First-principles data

formula, case, functional, remark, result
"hydroxylated (101) surface of α-cristobalite SiO2, 4.9 OH nm⁻², all single silanols", "reaction O-H* + AlMe3 → O-AlMe2* + CH4 (first ligand exchange), 1.63 nm² cell", ωB97M-V//r2SCAN+rVV10 with a CCSD(T) cluster correction, r2SCAN+rVV10 missed its lab check on barriers, Ea from the adsorbed state 0.64 eV; ETS relative to separated reactants -0.43 eV; ΔE‡_rev (adsorbed products) 2.23 eV
"Si(111), with one CH3 on each top Si atom", "etch step (*Si)3Si(CH3) + HF(g) + H2O(g) → (*Si)2SiF(CH3) + *SiH + H2O(g) (HF breaking the Si-Si back bond, with H2O as the proton's relay), 1.15 nm² cell", HSE06-D3(BJ)//r2SCAN+rVV10, r2SCAN+rVV10 missed its lab check on barriers, Ea (from the adsorbed state) 3.37 eV; TS energy relative to isolated reactants 2.74 eV; ΔE‡_rev (adsorbed products → TS) 2.62 eV